DFT results

| Formula | Method | Minimum adsorbate–surface N–Rh distance [Å] | Minimum adsorbate–surface Si–Rh distance [Å] | Longest carbon-nitrogen bond length in the adsorbate [Å] | Intra-adsorbate C–C bond length [Å] | Internal N-Si bond length of the adsorbate [Å] |
|---|---|---|---|---|---|---|
| SiN(C(CH$_3$)(NCH$_3$))(CH$_3$)(ad) on the rhodium (111) crystal face | rev-vdW-DF2 | 2.12 | 2.24 | 1.47 | 1.51 | 1.77 |